Calculated properties

Zr2TiSnS8 (C2/c) by DFT-PBE -> volume 23 Å³ per atom